First-principles data

crystal  system  method  remark  result
2-atom tin cluster adsorbed on the hydrogen-passivated 4H-SiC(0001) surface (one H per outermost Si)  lowest total energy among the structures sampled, no cluster-surface reaction  PBEsol  the same calculation in r2SCAN+rVV10 missed its lab check; the program warned about an electronic state  binding energy per atom relative to free atoms (positive = bound) 1.52 eV
2-atom Sn cluster on H-covered Si(100)-(2×1), each dimer atom bearing one H  lowest total energy among the structures sampled, no cluster-surface reaction  r²SCAN+rVV10  this method missed its lab check; rests on an intact structure that is metastable against reacting with the surface; the flat form isn't level  binding energy per atom relative to free atoms (positive = bound) 1.92 eV
a 3-atom Nb cluster on bare TiC(100)  lowest form found, unreacted with the surface  PBEsol  the same calculation in r2SCAN+rVV10 missed its lab check; rests on an intact structure that is metastable against reacting with the surface; the program warned about an electronic state  binding energy per atom relative to free atoms (positive = bound) 6.29 eV
cluster of 4 antimony atoms on a silanized, (101)-oriented α-cristobalite SiO₂ substrate with 2.4 trimethylsilyloxy and 2.4 OH groups per square nanometre  lowest total energy among the structures sampled, no cluster-surface reaction  rev-vdW-DF2  the same calculation in r2SCAN+rVV10 missed its lab check; may include a change of the surface itself  binding energy per atom relative to free atoms (positive = bound) 2.52 eV
4-atom Fe cluster on the bare GaN(101̄0) surface  lowest total energy among the structures sampled, no cluster-surface reaction  HSE06+D3(BJ)//r²SCAN+rVV10  the same calculation in r2SCAN+rVV10 missed its lab check; rests on an intact structure that is metastable against reacting with the surface; the flat form isn't level  binding energy per atom relative to free atoms (positive = bound) 2.80 eV; energy required to break up into separate 2- and 2-atom clusters on the surface 1.62 eV
Bi_4/θ-TaN(0001) with 1 ML NH occupying the next N sites  lowest total energy among the structures sampled, no cluster-surface reaction  RPBE  the same calculation in r2SCAN+rVV10 missed its lab check; an idealized termination  binding energy per atom relative to free atoms (positive = bound) 1.93 eV; energy required to break up into separate 2- and 2-atom clusters on the surface 2.69 eV
a 4-atom Sn cluster on Rh(111)  lowest form found, unreacted with the surface  PBEsol  the same calculation in r2SCAN+rVV10 missed its lab check; the program warned about an electronic state  binding energy per atom relative to free atoms (positive = bound) 5.11 eV
6-atom Sb cluster on the bare, p(2×2)-reconstructed Ge(100) surface with buckled dimers  lowest total energy among the structures sampled, no cluster-surface reaction  r²SCAN+rVV10  this method missed its lab check  binding energy per atom relative to free atoms (positive = bound) 3.23 eV; energy required to break up into separate 4- and 2-atom clusters on the surface -0.01 eV; energy required to break up into separate 3- and 3-atom clusters on the surface 1.13 eV
Sn_6 cluster on a 1T-HfS₂ monolayer  lowest total energy among the structures sampled, no cluster-surface reaction  PBEsol  the same calculation in r2SCAN+rVV10 missed its lab check; the program warned about an electronic state  binding energy per atom relative to free atoms (positive = bound) 2.98 eV
a 4-atom Sn cluster on monolayer 1T-PtSe2  lowest form found, unreacted with the surface  PBEsol  the same calculation in r2SCAN+rVV10 missed its lab check; the program warned about an electronic state  binding energy per atom relative to free atoms (positive = bound) 2.83 eV
Mn_6 cluster adsorbed on a freestanding MoS₂ monolayer with a top-side S vacancy concentration of 1/16  lowest total energy among the structures sampled, no cluster-surface reaction  r²SCAN+rVV10  this method missed its lab check  binding energy per atom relative to free atoms (positive = bound) 2.38 eV
4-atom Mg cluster on the bare InP(110) surface  lowest total energy among the structures sampled, no cluster-surface reaction  HSE06+D3(BJ)//r²SCAN+rVV10  the same calculation in r2SCAN+rVV10 missed its lab check; a much lower form may have been missed; rests on an intact structure that is metastable against reacting with the surface; the flat form isn't level  binding energy per atom relative to free atoms (positive = bound) 1.58 eV; energy required to break up into separate 2- and 2-atom clusters on the surface 0.20 eV